Calculated properties

Crystal, Symmetry, Method, Result
Er2Fe12P7, "Pm, No. 6", r2SCAN, Er 5d partial density of states at the Fermi level per eV per Er atom 0.27; Fe 3d partial density of states at the Fermi level per eV per Fe atom 0.66; P 3p partial density of states at the Fermi level per eV per P atom 0.12
La3MnIn3Ge2, P-62m, r2SCAN, V/N 25.2 Å³ per atom
Eu4LuSn3S12, "Pmc21, No. 26", HSE06, theoretical energy gap 0.00 eV
Li2SrNbF8, "I-4, No. 82", r2SCAN, ΔE_f -3.51 eV atom⁻¹
NiPdGe, P4/nmm, r2SCAN, σ_abs/V for a small spherical nanoparticle in water at λ = 400–700 nm 16 μm²/μm³; σ_abs/V for a small spherical nanoparticle in water at λ = 700–1350 nm 4.3 μm²/μm³
BiScSbO6, "P-31c, No. 163", r2SCAN, interband ε_2 at 0.5 eV 0.41; interband ε_2 at 0.75 eV 0.05; interband ε_2 at 1 eV 0.50; interband ε_2 at 1.25 eV 1.4; interband ε_2 at 1.5 eV 1.3; interband ε_2 at 2 eV 1.9
SrCo6Ga12, "R-3m, No. 166", r2SCAN, Co–Ga nearest-neighbor distance 2.37 angstrom; Sr–Ga nearest-neighbor distance 3.26 angstrom
CuP3O8, "C2/m, No. 12", r2SCAN, V_zz at the Cu nucleus -8.14 ×10²¹ V/m²; Cu quadrupolar asymmetry parameter η_Q 0.14; magnitude of e²qQ/h at the Cu site 43.3 MHz; highest zero-field quadrupole resonance frequency of the Cu nuclei 21.7 MHz